Computed values

Compound & Symmetry & Case & Theory & Result \\
\hline
PbAu$_2$SiS$_4$ & I222 & - & HSE06 & crystallographic density D$_x$ 6.207 g/cm^3; mean NN distance 2.289 angstrom; cell parameter a 6.209 angstrom; unit-cell parameter b 7.232 angstrom; c lattice constant 9.025 angstrom; mean Pb-site bond distance (CN = 4) 2.920 angstrom \\
Mn$_2$AlAu intermetallic & P4/mmm & - & PET-OMat-S (machine-learned potential) & volume per atom 14.6 A^3/atom \\
MgCdZn2S4 & I-42m & +2.25% biaxial strain in the (001) plane & HSE06 & out-of-plane strain normal to (001) -2.870 % \\
vanadium tungsten germanide (VW$_4$Ge$_3$) & I4/mcm & (001) biaxial strain, ε = +1.5% & r2SCAN & theoretical band gap 0.00 eV \\